{"compound": "KZnAs", "space_group": "P63/mmc", "method": "DFT-r2SCAN", "net magnetic moment μ [μ_B/atom]": 0.00}
{"compound": "Al28SiC20", "space_group": "R-3", "method": "DFT-r2SCAN", "net magnetic moment μ [μ_B/atom]": 0.00}
{"compound": "AgNi2SnTe2", "space_group": "P63/mmc", "method": "DFT-r2SCAN", "net magnetic moment μ [μ_B/atom]": 0.00}
{"compound": "Ac3Bi2", "space_group": "R-3m", "method": "optB86b-vdW", "net magnetic moment μ [μ_B/atom]": 0.00}
{"compound": "AgAl3AsPS2", "space_group": "Pmc21", "method": "DFT-r2SCAN", "net magnetic moment μ [μ_B/atom]": 0.00}
{"compound": "IrCuB", "space_group": "Fdd2", "method": "DFT-r2SCAN", "net magnetic moment μ [μ_B/atom]": 0.00}
{"compound": "Ni2PtGa3", "space_group": "P212121", "method": "DFT-r2SCAN", "net magnetic moment μ [μ_B/atom]": 0.00}
{"compound": "Ni2InSnO6", "space_group": "R3", "method": "DFT-r2SCAN", "net magnetic moment μ [μ_B/atom]": 0.00}
{"compound": "CuScTi10O22", "space_group": "C2/m", "method": "r2SCAN+U", "net magnetic moment μ [μ_B/atom]": 0.00}
{"compound": "RaSmCdPSe2", "space_group": "Pnma", "method": "r2SCAN+rVV10", "remark": "4f moments left out", "net magnetic moment μ [μ_B/atom]": 0.00}
{"compound": "SnB3O6", "space_group": "P2", "method": "DFT-r2SCAN", "net magnetic moment μ [μ_B/atom]": 0.00}
{"compound": "ZrGe", "space_group": "Cmcm", "method": "r2SCAN+rVV10", "net magnetic moment μ [μ_B/atom]": 0.00}
{"compound": "Ni5ZnGe3", "space_group": "P63/mcm", "method": "DFT-r2SCAN", "net magnetic moment μ [μ_B/atom]": 0.00}
{"compound": "Zr4W3Mo3Si2", "space_group": "P-6m2", "method": "DFT-r2SCAN", "net magnetic moment μ [μ_B/atom]": 0.00}
{"compound": "NaPt4CdB2", "space_group": "I-42m", "method": "DFT-r2SCAN", "net magnetic moment μ [μ_B/atom]": 0.00}
{"compound": "GdSc23Te12S24", "space_group": "Pmm2", "method": "r2SCAN+rVV10", "remark": "the magnetic order is undecided", "net magnetic moment μ [μ_B/atom]": 0.12}
{"compound": "AuBSe2", "space_group": "I-42d", "method": "HSE06+D3", "net magnetic moment μ [μ_B/atom]": 0.00}
{"compound": "Li2ZnNi3O8", "space_group": "P213", "method": "DFT-r2SCAN", "net magnetic moment μ [μ_B/atom]": 0.00}
{"compound": "IrCu3", "space_group": "P63/mcm", "method": "DFT-r2SCAN", "remark": "the magnetic order is undecided", "net magnetic moment μ [μ_B/atom]": 0.00}
{"compound": "WSiO5", "space_group": "C2/c", "method": "DFT-r2SCAN", "net magnetic moment μ [μ_B/atom]": 0.00}
{"compound": "CuMg2InW4O16", "space_group": "C2", "method": "DFT-HSE06", "net magnetic moment μ [μ_B/atom]": 0.00}
{"compound": "Cs2C9", "space_group": "P6/mmm", "method": "r2SCAN+rVV10", "net magnetic moment μ [μ_B/atom]": 0.00}
{"compound": "YWSbO6", "space_group": "P2/c", "method": "DFT-r2SCAN", "net magnetic moment μ [μ_B/atom]": 0.00}
{"compound": "Ca4TlN", "space_group": "Cmcm", "method": "r2SCAN+rVV10", "net magnetic moment μ [μ_B/atom]": 0.04}
{"compound": "CsOs8Si6As2", "space_group": "P4/mmm", "method": "DFT-r2SCAN", "net magnetic moment μ [μ_B/atom]": 0.00}
{"compound": "Os2Ir3Pd2", "space_group": "R-3m", "method": "DFT-r2SCAN", "net magnetic moment μ [μ_B/atom]": 0.00}
{"compound": "Tm2Re3Si4", "space_group": "P21/c", "method": "DFT-r2SCAN", "remark": "4f moments left out", "net magnetic moment μ [μ_B/atom]": 0.00}
{"compound": "Sr3Sc2Si3O12", "space_group": "Ia-3d", "method": "DFT-HSE06", "net magnetic moment μ [μ_B/atom]": 0.00}
{"compound": "Ru3Si4", "space_group": "I4122", "method": "DFT-r2SCAN", "net magnetic moment μ [μ_B/atom]": 0.00}
{"compound": "YbHf6O10N2", "space_group": "P1", "method": "DFT-r2SCAN", "net magnetic moment μ [μ_B/atom]": 0.00}
{"compound": "Zr5Pb2B8", "space_group": "P-6m2", "method": "DFT-r2SCAN", "net magnetic moment μ [μ_B/atom]": 0.00}
{"compound": "Ra3MgAu5", "space_group": "Pmmn", "method": "DFT-r2SCAN", "net magnetic moment μ [μ_B/atom]": 0.00}